Simulation summary

formula  space group  system  method  remark  result
tetragonal Au2MgSc3(1 1 0) surface  P4/mmm, tetragonal  slab thickness = 9.7 Å  MS-B86bl  -  density of states N(E) averaged over approximately E_F ± 0.2 eV 0.920 states/eV per atom
cubic MgZn2Zr(1 1 0) surface  Fm-3m, cubic  slab thickness = 6.9 Å  hybrid DFT (HSE06)  -  calculated bandgap 0.00 eV
monoclinic Br2H4MnO2  C2/m, monoclinic  -  DFT (r2SCAN)  not the ground state  lattice parameter a 7.809 Å; unit-cell parameter b 8.951 Å; cell length c 3.887 Å
tetragonal Au5Cu3(1 1 0) surface  P4/mmm, tetragonal  slab thickness = 10.0 Å  DFT (r2SCAN)  -  density of states N(E) averaged over approximately E_F ± 0.2 eV 0.269 states/eV per atom
hexagonal ClHNiO  P63mc, hexagonal  -  hybrid DFT (HSE06)  -  enthalpy of formation -1.25 eV/atom
tetragonal Ru3Ta2(1 1 0) surface  I4/mmm, tetragonal  slab thickness = 8.9 Å  DFT (LDA)  -  work function 4.52 eV
ZrNbB2  C2  N substituting for B (9-fold site), 1 in 14  hybrid DFT (HSE06)  -  density of states N(E) averaged over approximately E_F ± 0.4 eV 0.253 states/eV per atom
cubic HfIr6Ta  Fm-3m, cubic  -  hybrid DFT (HSE06)  doubtful: it includes the strain energy of another functional's geometry  enthalpy of formation -0.94 eV/atom
SrRuIr2Ga4  R-3m  Na substituting for Sr, 1 in 4  DFT-PBEsol  -  density of states N(E) averaged over approximately E_F ± 0.4 eV 0.415 states/eV per atom
monoclinic NiV5  C2/m, monoclinic  -  DFT (r2SCAN)  -  lattice parameter a 4.227 Å; unit-cell parameter b 12.08 Å; cell length c 2.980 Å
monoclinic Cu5Pt2(0 0 1) surface  C2/c, monoclinic  slab thickness = 13.6 Å  hybrid DFT (HSE06)  -  work function 4.57 eV
tetragonal Fe2MnNZn  P4/mmm, tetragonal  -  r2SCAN+rVV10  -  density of states N(E) averaged over approximately E_F ± 0.4 eV 0.511 states/eV per atom; spin polarization near E_F -63.64 %; maximum atom-resolved spin moment 3.201 μ_B
half-Heusler HfPbPt  -  -  TASK  -  calculated bandgap 0.90 eV
PdAu2Sn4  C2/m  (110) surface, 7.8 Å film  DFT (r2SCAN)  -  specific surface energy 0.73 J/m2
monoclinic S2SeSr6Te3  C2, monoclinic  -  MACE-MPA-0 (machine-learned potential)  -  isotropic aggregate V_S 2.328 km/s; Debye characteristic temperature from elastic data 238.3 K
triclinic F12MnTa2  P-1, triclinic  2D slab, layer number N = 1  rVV10  -  enthalpy of formation -3.15 eV/atom
Nb2W8Mo  C2/m  (001) surface, 20.5 Å film  vdW-DF3-opt2  doubtful: it includes the strain energy of another functional's geometry  specific surface energy 3.81 J/m2
F4NiSr  -  film, in (010) orientation,, thickness: approx. 7 Å, indexing: ordered cell, substitution: Br for outermost F  hybrid DFT (HSE06)  -  EA 3.85 eV
orthorhombic Mn2Pt5Zn(1 0 0) surface  Pbam, orthorhombic  slab thickness = 8.1 Å  hybrid DFT (HSE06)  -  calculated bandgap 0.00 eV
orthorhombic O8Sn7Zn  Amm2, orthorhombic  neutral V_Sn (site 5 of 5), cell size N_atoms = 32  DFT (LDA)  -  calculated maximum gap around the Fermi energy 0.948 eV; calculated occupied-unoccupied gap 0.000 eV
cubic CoMn2Zn(1 1 0) surface  F-43m, cubic  slab thickness = 8.0 Å  DFT-PBEsol  doubtful  work function 4.51 eV
trigonal Cu2GaNi3(10-10) surface  P-3m1, trigonal  slab thickness = 10.3 Å  hybrid DFT (HSE06)  -  calculated bandgap 0.00 eV
hexagonal Pd2RhSn3Y3  P-62m, hexagonal  -  PET-OMat-S (machine-learned potential)  -  lowest Γ-point phonon frequency excluding acoustic modes (imaginary reported as negative) 96.37 cm⁻¹
trigonal Co2NiSi4Ti2  P-3m1, trigonal  -  DFT (r2SCAN)  -  density of states N(E) averaged over approximately E_F ± 0.4 eV 0.424 states/eV per atom
KLiS  -  film, in (100) orientation,, thickness t ≈ 13 Å  SCAN+rVV10  -  EA 1.27 eV
hexagonal CCaFO3Rb(11-20) surface  P-6m2, hexagonal  slab thickness = 5.1 Å  HSE12  -  calculated bandgap 5.79 eV
tetragonal Nb4RhTa3(1 1 0) surface  P4/mmm, tetragonal  slab thickness = 9.2 Å  DFT (r2SCAN)  -  average nearest-neighbour interatomic distance 2.730 Å; geometric slab thickness excluding atomic radii 6.920 Å; minimum interatomic distance 2.585 Å
Zr2BrCl5  Amm2  S substituting for Br, 1 in 4  HSE06+D3(BJ)  -  calculated maximum gap around the Fermi energy 1.014 eV
tetragonal GeNi6Te2  I4mm, tetragonal  -  DFT (r2SCAN)  without LO-TO splitting  maximum zone-center phonon frequency (no LO-TO splitting) 278 cm⁻¹
monoclinic AlO3V(1 0 0) surface  P21/m, monoclinic  slab thickness = 9.8 Å  DFT (r2SCAN)  not the ground state  EA 4.10 eV
Ru4Cu3O12  Im-3  Sn substituting for Ru, 25% Sn  r2SCAN+rVV10  -  density of states N(E) averaged over approximately E_F ± 0.4 eV 0.561 states/eV per atom
trigonal NbS  P-3m1, trigonal  Sc_Nb, on 1 of 18 sublattice sites  DFT (r2SCAN)  doubtful: it includes the strain energy of another functional's geometry  substitutional energy -2.08 eV